First-principles data

Formula, Space group, Case, Theory, Result
MnSe, "Pa-3, #205", -, r²SCAN, largest site-resolved magnetic moment 4.24 μ_B; magnetization 0.00 T; energy advantage of parallel spin alignment over the best alternative arrangement -129 meV per magnetic atom
La3NbS6, "R-3c, #167", non-spin-polarized, r2SCAN+rVV10, D_calc 5.22 g/cm3; cohesive energy per atom 5.87 eV atom⁻¹; D(E_F) 0.526 per eV per atom
Ba8(O2)9, "Fmmm, #69", -, r²SCAN, D_calc 5.45 g/cm3; E_compound − E_competing phases 39 meV/atom; cohesive energy per atom 4.48 eV atom⁻¹
Sr2Ir3Pt3B4, "P6/mmm, #191", -, r²SCAN, calculated bandgap 0.00 eV